DFT results

According to r2SCAN shifted to the HSE06 gap, rhombohedral scandium tin sulfide (Sc$_{3}$SnS$_{6}$) (space group R-3) has a calculated onset energy in excess of the band gap E$_{g}$ of 0.25 eV, a direct-transition absorption onset at α = 10 × 10⁴ cm⁻¹ of 1.31 eV, a 589 nm absorption coefficient due to k-conserving transitions of 8.8 per μm and a maximum theoretical PV efficiency for a 0.5-micrometer-thick absorber (direct absorption only) of 21.6 %.
At the r2SCAN shifted to the HSE06 gap level, Mn$_{2}$SiS$_{4}$ olivine shows a calculated onset energy in excess of the band gap E$_{g}$ of 0.57 eV, a direct-transition absorption onset at α = 10 × 10⁴ cm⁻¹ of 3.57 eV, a 589 nm absorption coefficient due to k-conserving transitions of 0.00 per μm and a maximum theoretical PV efficiency for a 0.5-micrometer-thick absorber (direct absorption only) of 3.4 %.